methylated amorphous SiO2 (a model of SiOCH), with 2.8 Si-CH3 and 1.4 OH per nm², reaction [C2H3O2]* + Ru(C6H6)(chd) → [C2H3O2]Ru(C6H6)* + chd (Ru(C6H6)(chd) = (benzene)(1,3-cyclohexadiene)ruthenium) at a full inhibitor layer of acetic acid (bound by AcOH + OH* → C2H3O2* + H2O; 0.7 per nm²), 1.45 nm² cell, gas at 10 Pa; transition-state theory on r²SCAN+rVV10 (remark: not checked against measurements; from a constrained structure, not a true saddle; one patch of a glass that a learned potential made; the products lie above the transition state; the separated products may be too high; the slab may have a lower form; with estimated vibrations); log10 of the site-normalized net reaction rate in s⁻¹ at 150 °C, with competing channels neglected: -35.9; log10 of the site-normalized net reaction rate in s⁻¹ at 250 °C, with competing channels neglected: -28.5; log10 of the site-normalized net reaction rate in s⁻¹ at 350 °C, with competing channels neglected: -23.9
clean W(110) surface, reaction HfCp(NMe2)3 → Hf(C5H5)(NMe2)2* + NMe2* (HfCp(NMe2)3 = (cyclopentadienyl)tris(dimethylamido)hafnium) at a full inhibitor layer of aniline (bound by aniline → C6H6N* + ½ H2; 2.7 per nm²), 1.48 nm² periodic slab, gas held at 10 Pa; transition-state theory on r²SCAN+rVV10 (remark: not checked against measurements; a structure isn't fully relaxed; from a constrained structure, not a true saddle; the final products' energy is unknown; with estimated vibrations); log10 of the site-normalized net reaction rate in s⁻¹ at 150 °C, with competing channels neglected: -44.5; log10 of the site-normalized net reaction rate in s⁻¹ at 250 °C, with competing channels neglected: -37.4; log10 of the site-normalized net reaction rate in s⁻¹ at 350 °C, with competing channels neglected: -32.5